Calculated properties

We ran r2SCAN on a (110) slab of GdO2 [C2/m, monoclinic] (O-terminated, with Gd beneath) and found that its outer atoms move out from slab middle (O) is -0.41 Å.
We ran r2SCAN on the (011) surface of BaSrTa2O7 [Immm] (ending in half a plane of Sr over 2 O) and found that its outer atoms move out from slab middle (Sr) is -0.07 Å.
We ran r2SCAN on a (100) slab of V4O9 [Pnma, orthorhombic] (O-terminated, with V, O and O beneath) and found that its outer atoms move out from slab middle (O) is 0.31 Å.
We ran r2SCAN on the (010) surface of BeGeN2 [Pna21] (ending in BeGeN2 over BeGeN2) and found that its outer atoms move out from slab middle (N) is -0.03 Å, its outer atoms move out from slab middle (Ge) is -0.20 Å and its outer atoms move out from slab middle (Be) is -0.22 Å.